{"compound": "α-tin monoxide", "space_group": "P4/nmm, #129", "system": "atomically thin sheet, 2L", "method": "PBE+D3(BJ)", "electron affinity (EA) [eV]": 3.48, "measured": "SnO (P4/nmm): electron affinity = 3.8 eV (printed film about 4 nm thick, UPS)"}
{"compound": "ordered W0.5Mo0.5O2", "system": "Ru-on-Mo substitution (Ru_Mo) in a sheet, 1 out of 6", "method": "HSE06@PBE", "electron affinity (EA) [eV]": 5.55}
{"compound": "Pb2 S3 Sn1", "space_group": "P21/m, #11", "system": "(010) face, 6.3 Å thin film", "method": "TPSS", "electron affinity (EA) [eV]": 3.71}
{"compound": "Al1 Ga1 O3", "system": "(100)-oriented film, slab thickness of about 12 Å, surface indexed in the ordered cell", "method": "r2SCAN+D3(BJ)", "electron affinity (EA) [eV]": 3.28}